{"compound": "ordered Cd₀.₂₅Mg₀.₂₅Zn₀.₅Se", "space_group": "P4̄2m, tetragonal", "system": "+2.4% biaxial strain in the (110) plane, other dimensions held", "method": "GGA-PBEsol", "computed minimum direct energy gap [eV]": 0.888}
{"compound": "B1 rubidium iodide", "method": "HSE06@PBE", "computed minimum direct energy gap [eV]": 4.830, "experiment": "band gap = 6.1 eV (rocksalt)"}
{"compound": "Pb₃CdSe₄ (lead cadmium selenide)", "space_group": "R3̄m, rhombohedral", "method": "GGA-PBE", "computed minimum direct energy gap [eV]": 0.419}
{"compound": "W₂MoS₃Se₃", "system": "freestanding sheet", "method": "BLYP", "computed minimum direct energy gap [eV]": 1.601}
{"compound": "Hf3GeO8", "space_group": "Pmm2", "method": "HSE06@PBE", "computed minimum direct energy gap [eV]": 3.639}
{"compound": "TiSi3O8", "space_group": "C2/m", "method": "GGA-PBE", "computed minimum direct energy gap [eV]": 1.765}
{"compound": "rhombohedral lithium metaniobate", "space_group": "R3c, rhombohedral", "system": "+2.4% biaxial strain in the (10-10) plane", "method": "HSE06@PBE", "computed minimum direct energy gap [eV]": 5.305, "experiment": "unstrained LiNbO3 (R3c): smallest direct gap = 4.3 eV (single crystal, 298 K, direct transition)"}
{"compound": "cubic strontium difluoride", "method": "HSE06 hybrid DFT", "computed minimum direct energy gap [eV]": 8.903}